## bare Si(001) slab with 2×1 surface periodicity, reaction H2O(g) → OH* + H* (dissociative adsorption) at facing atoms of two dimer rows (bare Si and bare Si), lateral cell size 2.36 nm²
RPBE//r²SCAN+rVV10 results
remark: r2SCAN+rVV10 missed its lab check on barriers; a state with two lone dangling bonds may have a lower, spin-polarized form
activation energy from the adsorbed state: 0.79 eV
barrier height measured from the separated reactants: 0.34 eV
energy barrier in the reverse direction: 2.07 eV

## grain-boundary Ti in fcc Al (Σ13 symmetric tilt, plane (510), axis [001]), dopant on Al site, 0.82 dopant atoms/nm²
LAK + Landauer transport results
remark: the same calculation in r2SCAN missed its lab check on pure metals' clean boundaries; may not be converged
added area-specific resistance vs. the undoped boundary: 0.079 fΩ m²
specific resistance: 0.384 fΩ m²
mean electron reflectance: 35.4 %
Landauer conductance per unit area: 0.9229 ×10¹⁵ S/m²

## interstitial O near the interface of HfO2/SiO2 on Si0.5Ge0.5(001) strained to Si, 0.1 Å into the amorphous SiO2 from interface 1, the upper (001) face of Si0.5Ge0.5 against SiO2, bonded to 2 Si at charge 0, bonded to 2 Si at charge -2
hybrid DFT (HSE06) results
remark: one site in one model; the defect moves or rebonds away from this site
total spin moment in charge state 0: 0.00 μB
distance from the O atom to its nearest bonded neighbor, Si, in the 0 charge state: 1.616 Å
Q(O) from IAO analysis, charge state 0: -0.91 e

## α-Al2O3 (R-3c), interstitial Ir, charge +2, spin 1/2, about Ci symmetry, nucleus: Al with 6 O at 1.81 to 1.99 Å, 3.75 Å from the atom with the most spin, mean of 2 alike
hybrid DFT (HSE06) results
²⁷Al quadrupolar coupling constant: -4.92 MHz
asymmetry parameter η: 0.49
integrated spin magnetization in the atom's Voronoi volume: 0.004 electrons
local s-channel spin population (PAW-sphere projection): 0.001 electrons
p contribution to the site's PAW-sphere spin magnetisation: 0.002 electrons
integrated d spin density inside the atomic PAW sphere: 0.001 electrons